The V<sub>Si</sub>[0] defect in EuGe2-type BaSi<sub>2</sub> (54-atom cell, Si-rich growth conditions) was studied in r2SCAN+D4 (remark: doubtful: it includes the strain energy of another functional's geometry), where its energy of formation equals 1.05 eV.
Within DFT-PBEsol, the O<sub>i</sub>[0] defect in Cr<sub>2</sub>Se<sub>3</sub> (R-3) (supercell of 30 atoms) (remark: doubtful: the average over energy may be far from the value at the Fermi level itself, and can even change the other way) is found to have a near-Fermi-level density of states (DOS, window half-width ≈ 0.4 eV) of 0.298 states/eV per atom.